{"compound": "orthorhombic ZnInAsSe", "space_group": "No. 31", "method": "r²SCAN+rVV10", "magnetic moment [μB/atom]": 0.00}
{"compound": "monoclinic Sr2MnTaO6", "space_group": "No. 12", "method": "r²SCAN+U", "magnetisation [T]": 0.00, "lead of parallel spins over the best other order [meV per magnetic atom]": -7}
{"compound": "orthorhombic ZrFeSi (201)", "space_group": "No. 62", "method": "r2SCAN meta-GGA", "surface energy [J/m2]": 2.52}
{"compound": "orthorhombic SrCaSi", "space_group": "No. 62", "method": "G₀W₀@r²SCAN, with spin-orbit coupling where it matters, averaged at 300 K, over all directions", "mean hole mass by G0W0 [mₑ]": 0.562}
{"compound": "tetragonal NbV2P", "space_group": "No. 86", "method": "time-dependent r²SCAN", "main peak of electron energy loss by TDDFT [eV]": 22.3}
{"compound": "rhombohedral Sc2PbTe", "space_group": "No. 166", "method": "Meep, on r²SCAN+rVV10", "wire-grid extinction ratio at 365 nm [dB]": 26.0, "wire-grid transmittance at 365 nm [%]": 65}
{"compound": "rhombohedral NiMnF6", "space_group": "No. 148", "method": "r²SCAN+U", "volume [Å³/atom]": 11.5}
{"compound": "Ta3AlC", "space_group": "Cmcm", "method": "DFT (PBEsol)", "shear modulus [GPa]": 105, "Young's modulus [GPa]": 272}
{"compound": "rhombohedral Li3Nb3TeO12", "space_group": "No. 146", "method": "r²SCAN, of the electrons alone, at long wavelengths", "birefringence": 0.014, "refractive index": 2.227}
{"compound": "orthorhombic Ge2SeS", "space_group": "No. 26", "method": "r²SCAN+D4", "magnetic moment [μB/atom]": 0.00}
{"compound": "orthorhombic NaSrGaF6", "space_group": "No. 19", "method": "r2SCAN meta-GGA", "shear modulus [GPa]": 20, "Young's modulus [GPa]": 52}
{"compound": "orthorhombic BaPdS2 (110)", "space_group": "No. 63", "method": "r²SCAN+rVV10", "ionization potential [eV]": 3.44}
{"compound": "Ag2HgSiSe4", "space_group": "Pmn21", "method": "r²SCANh", "formation energy [eV/atom]": -0.37}
{"compound": "tetragonal MgHgSi2P4", "space_group": "No. 82", "system": "wavelength: 1550", "method": "HSE06 hybrid DFT", "refractive index at 1550 nm on HSE06's bands": 2.98, "birefringence at 1550 nm on HSE06's bands": 0.057}
{"compound": "tetragonal Cu2InAlS4", "space_group": "No. 82", "method": "r²SCAN+rVV10", "lattice thermal conductivity along a at 300 K by the Boltzmann equation in r2SCAN [W/(m K)]": 7.43, "lattice thermal conductivity along b at 300 K by the Boltzmann equation in r2SCAN [W/(m K)]": 7.43, "lattice thermal conductivity along c at 300 K by the Boltzmann equation in r2SCAN [W/(m K)]": 6.50, "free path beyond which half of the heat is carried at 300 K by the Boltzmann equation in r2SCAN [nm]": 176.0, "mean lattice thermal conductivity with one isotope of each element at 300 K by the Boltzmann equation in r2SCAN [W/(m K)]": 7.15, "share of the heat-carrying phonons' scattering that is by four-phonon collisions in r2SCAN with dispersion forces at 300 K [%]": 17.2}
{"compound": "orthorhombic Ni2Rh (015)", "space_group": "No. 71", "method": "r2SCAN meta-GGA", "work function [eV]": 4.66}